Calculated properties

compound & space group & system & theory & remark & formation energy [eV per atom] & lab value \\
\hline
MgCoGa & #129 & - & PET-OMat-S (machine-learned potential) & - & -0.18 & - \\
HfCuSi & #194 & - & rVV10 & doubtful: it includes the strain energy of another functional's geometry & -0.46 & - \\
Sc9In2GaN3 & #164 & - & PBEsol & - & -1.24 & - \\
η-AuSn4 & #68 & - & PBEsol & - & -0.13 & AuSn4 (η, Aea2): formation enthalpy = -38.7 kJ/mol (273 K) \\
Hf5NbC3 & P31m & - & r2SCAN+D3(BJ)+SOC & - & -0.73 & - \\
LaSnO2Br & #107 & - & SevenNet-l3i5+D3(BJ) (machine-learned potential) & - & -2.40 & - \\
ZrMoSi2C4 & #156 & P3m1 site ordering, fraction of unlike pairs = 30% & mBEEF & doubtful: it includes the strain energy of another functional's geometry & 0.10 & - \\
Ga4N2PSb & #38 & - & HSE06 & doubtful: it includes the strain energy of another functional's geometry & -0.02 & - \\
Ga5NPAs3 & #44 & - & PBEsol & - & -0.23 & - \\
GaAlB2As4 & #1 & - & PET-OMat-S (machine-learned potential) & - & 0.00 & - \\
LiGaSnSe4 & #39 & - & r²SCAN & - & -0.73 & - \\
MnIn & #123 & - & PBEsol & - & 0.24 & - \\
SrReTeO6 & #149 & - & r²SCAN & - & -1.82 & - \\
Bi4Zr3O12 & #139 & - & MACE-MPA-0+D3(BJ) (machine-learned potential) & - & -2.28 & - \\
Pb4SnS5 & #166 & - & SOGGA11 & doubtful: it includes the strain energy of another functional's geometry & -0.41 & - \\
TiPtNiGa & #216 & - & RPA@r2SCAN & - & -0.69 & - \\
TiMo5Ir2 & #115 & - & vdW-DF3-opt1 & doubtful: it includes the strain energy of another functional's geometry & -0.24 & - \\
InGeS3 & C2/m & - & r2SCAN+D3(BJ) & - & -0.55 & - \\
Sc2ZrCo3 & #123 & - & PBEsol & - & -0.36 & - \\
Cu4HF3 & #221 & - & r²SCAN & - & -0.57 & - \\
LiH3NBr & #4 & - & OFR2 & doubtful: it includes the strain energy of another functional's geometry & -0.84 & - \\
D022 NbAl3 & - & - & HSE06 & doubtful: it includes the strain energy of another functional's geometry & -0.53 & - \\
BaMgAu2Zn & #5 & - & PET-OMat-S (machine-learned potential) & - & -0.58 & - \\
KCu2PO4 & I-42m & - & MACE-MPA-0 (machine-learned potential) & - & -1.57 & - \\
Ag2HgSiSTe3 & Cm & - & PBEsol & - & -0.13 & - \\
C15 TaCo2 & Fd-3m & - & SevenNet-l3i5 (machine-learned potential) & - & -0.26 & - \\
Al3BN2Sb2 & Pm & - & MACE-MPA-0 (machine-learned potential) & doubtful: it includes the strain energy of another functional's geometry & -0.30 & - \\
La2NiGa4Ge2 & #139 & - & r²SCAN & - & -0.62 & - \\
Nb5Ru & #123 & - & RPA@r2SCAN & - & -0.16 & - \\
Sr2V2O5 & Pmmm & - & PBEsol & - & -2.69 & - \\
C6H14AgN4O12 & P-1 & - & r²SCAN & doubtful: it includes the strain energy of another functional's geometry & -0.81 & - \\
Ta4NbMo5 & #123 & - & SevenNet-l3i5 (machine-learned potential) & - & -0.22 & - \\